Computed values

Task: estimate the r2SCAN+U result for tetragonal Mg11Mn7V6O24 [P-4m2].
Answer: crystal density 4.63 g cm⁻³ and energy relative to competing phases 52 meV/atom

Q: What does r2SCAN+rVV10 give for trigonal FeInIrS5 [P3m1]?
A: The crystal density is 5.72 g cm⁻³, the energy relative to competing phases is 170 meV/atom, the cohesive energy is 4.27 eV/atom and the D(EF) is 0.44 per eV per atom.